DFT results

Q: What does r2SCAN give for La<sub>2</sub>MgSn<sub>9</sub> in P4/mmm, #123?
A: The modulus of the magnesium nuclear quadrupole coupling e²Qq/h is 0.514 MHz and the max. NQR freq. (Mg) is 0.154 MHz.

Task: estimate the r2SCAN result for ZrFeP in P-62m, #189.
Answer: electronic DOS at the Fermi energy 0.33 per eV per atom

Task: estimate the r2SCAN result for Rb3TaH8 in C2/c.
Answer: E(VB) − E(VB−1) 0.00 eV

Task: estimate the r2SCAN result for BaCaPd<sub>2</sub> in R-3m, #166.
Answer: L* (CIELAB colour) 73, CIELAB a* 1, CIE b* 2 and colour coordinate C* (CIELAB) 3